(100) Mg3IrCu surface [Cmcm], 6.7 Å thin film by r²SCAN (remark: doubtful: the cell's symmetry or starting geometry may have kept it from a lower structure) -> surface energy γ 1.24 J/m²
Hf5In [P-62m], (10-10) surface, 14.1 Å film by MACE-MPA-0 (machine-learned potential) -> surface energy γ 1.97 J/m²
(0001) Sc3Zr surface [P63/mmc], 7.6 Å thin film by r²SCAN+D3(BJ)-ATM -> surface energy γ 1.59 J/m²
KLiZnTe2 [C2/m], (100) surface, 6.0 Å film by optB86b-vdW (remark: doubtful: it includes the strain energy of another functional's geometry) -> surface energy γ 0.37 J/m²
(100) BaGa4 surface [I4/mmm], 6.8 Å thin film by r²SCAN -> surface energy γ 0.77 J/m²
(110) YZrCo2 surface [P4/mmm], 4.5 Å thin film by HSE (remark: doubtful: it includes the strain energy of another functional's geometry) -> surface energy γ 1.73 J/m²
(110) ZrSnS4 surface [Imma], 10.3 Å thin film by r²SCAN -> surface energy γ 0.39 J/m²
(010) Ca6Pd5Ag surface [Cmmm], 14.9 Å thin film by r²SCAN -> surface energy γ 0.78 J/m²
(100) MgPd5Zn2 surface [I4/mmm], 6.1 Å thin film by GGA-PBEsol -> surface energy γ 1.64 J/m²
(001) rock-salt tantalum(IV) carbide surface [Fm-3m], 4.4 Å thin film by r²SCAN+rVV10 (remark: doubtful: it includes the strain energy of another functional's geometry) -> surface energy γ 2.12 J/m² [experiment: TaC (phase not stated): mean surface energy = 1.29 J/m² (1373 K)]
(001) Ti3Cu2O surface [P4132], 6.6 Å thin film by BEEF-vdW (remark: doubtful: it includes the strain energy of another functional's geometry) -> surface energy γ 2.01 J/m²
(110) RhZnSb surface [F-43m], 17.1 Å thin film by r²SCAN -> surface energy γ 1.01 J/m²
(110) LaSc5Al4 surface [P4/mmm], 9.5 Å thin film by r²SCAN -> surface energy γ 1.25 J/m²
(10-10) Zr3CoAl3Sn2 surface [P-62m], 18.1 Å thin film by r²SCAN -> surface energy γ 1.14 J/m²
CdPo [F-43m], (110) surface, 14.2 Å film by r²SCAN -> surface energy γ 0.21 J/m²
(100) LaRuCoB2 surface [I-4m2], 11.3 Å thin film by GGA-PBEsol -> surface energy γ 2.38 J/m²
(100) orthorhombic lanthanum ytterbium oxide surface [Pnma], 12.0 Å thin film by GGA-PBEsol -> surface energy γ 1.04 J/m²
(100) Sc5SeS5 surface [C2/m], 5.5 Å thin film by HSE (remark: doubtful: it includes the strain energy of another functional's geometry) -> surface energy γ 1.58 J/m²
(100) Mg7In2Ga2 surface [C2/m], 10.3 Å thin film by PET-OMat-S (machine-learned potential) -> surface energy γ 0.61 J/m²
(100) Ti5AlPb2 surface [I4/mcm], 10.6 Å thin film by HSE (remark: doubtful: it includes the strain energy of another functional's geometry) -> surface energy γ 1.56 J/m²
MgAg2SiSSe3 [Cm], (010) surface, 4.1 Å film by GGA-PBEsol -> surface energy γ 0.39 J/m²
(110) ScZrRuGa surface [P4mm], 11.5 Å thin film by HSE (remark: doubtful: it includes the strain energy of another functional's geometry) -> surface energy γ 1.86 J/m²
(11-20) iridium monoboride surface [P-6m2], 7.5 Å thin film by r²SCAN -> surface energy γ 2.34 J/m²
(110) Ti2MoFe surface [P4/mmm], 8.5 Å thin film by HSE (remark: doubtful: it includes the strain energy of another functional's geometry) -> surface energy γ 2.76 J/m²
(110) Hf2RhZn surface [P4/mmm], 9.3 Å thin film by HSE (remark: doubtful: it includes the strain energy of another functional's geometry) -> surface energy γ 1.71 J/m²
(10-10) Cs3F2Cl surface [P-3m1], 3.8 Å thin film by r²SCAN -> surface energy γ 0.25 J/m²
(010) SrZn2F6 surface [C2/m], 4.0 Å thin film by r²SCAN+SOC -> surface energy γ 0.47 J/m²
(11-20) In5N4P surface [R3m], 5.4 Å thin film by GGA-PBEsol -> surface energy γ 1.09 J/m²
(001) ZrCuSi surface [Pnma], 7.2 Å thin film by GGA-PBEsol -> surface energy γ 2.49 J/m²
(010) Ni2Zr2Ge3 surface [Cmcm], 8.5 Å thin film by r²SCAN -> surface energy γ 0.87 J/m²
(110) CaRhZn surface [Pnma], 11.1 Å thin film by PET-OMAD-S (machine-learned potential) -> surface energy γ 1.26 J/m²
Pd [R-3m], (0001) surface, 13.6 Å film by MS1 -> surface energy γ 1.41 J/m² [experiment: Pd (fcc, Fm-3m): mean surface energy = 2.1 J/m²]